{"formula": "NpSc6O12", "sg": "R-3, no. 148", "xc": "r2SCAN+U", "electrons per atom (filled shells, Sc 3d)": 1.2, "band centre from the valence band top (filled shells, Sc 3d) [eV]": -2.41, "electrons per atom (filled shells, Np 6d)": 1.7, "band centre from the valence band top (filled shells, Np 6d) [eV]": -3.50, "electrons per atom (filled shells, Np 5f)": 3.5, "band centre from the valence band top (filled shells, Np 5f) [eV]": -1.36}
{"formula": "BeMgS2", "sg": "P-4m2, no. 115", "xc": "DFT-r2SCAN", "electron density of states mass [m_e]": 0.50, "effective density of conduction states at 300 K [per cm³]": 8.7e+18, "distance to the next conduction band [eV]": 0.75, "hole mass [m_e]": 1.0, "hole density of states mass [m_e]": 3.1, "effective density of valence states at 300 K [per cm³]": 1.3e+20}